4M-yttrium selenide fluoride, Sb on the Se site (site 4 of 4), 1 in 16 by DFT (LDA) (remark: doubtful: it includes the strain energy of another functional's geometry) → energy of substitution 3.60 eV
WV<sub>3</sub>Se<sub>8</sub> in Cm, no. 8 by r2SCAN+D3(BJ) → electronic DOS in a window of about ±0.4 eV centered on the Fermi energy 0.267 states/eV per atom, electron spin polarization in an energy window around E<sub>F</sub> -0.46 %, largest single-site spin moment (m<sub>max</sub>) 1.133 μ_B
SnGe in P-6m2, Si substituting for Ge (site 3 of 3), 16.7% Si by PBEsol+D3(BJ) → calculated ε(lowest unoccupied) − ε(highest occupied) 0.000 eV
(11-20)-oriented BaSbAs surface in P3m1, no. 156, 14.4 Å film by DFT (PBEsol) → electronic DOS in a window of about ±0.2 eV centered on the Fermi energy 0.450 states/eV per atom